Task: estimate the PBEsol on rescaled r2SCAN geometries result for a substrate-free layer, 1.14 nm thick, parallel to the (110) plane of tetragonal tungsten silicide (WSi₂) in I4/mmm (5-atomic-layer slab, ordered O adsorption on the top side at a coverage of 5.6 × 10¹⁴ atoms/cm²) (remark: not checked against measurements).
Answer: adsorption energy per O atom (against ½ O2, negative if bound, without zero-point energy) -3.28 eV

Task: estimate the PBEsol on rescaled r2SCAN geometries result for a free-standing 1.19 nm thick (111) film of Ag in Fm-3m (5 atomic layers, with 6.9 O atoms/nm² adsorbed in an ordered layer on the top face) (remark: not checked against measurements).
Answer: adsorption energy per O atom (against ½ O2, negative if bound, without zero-point energy) -0.09 eV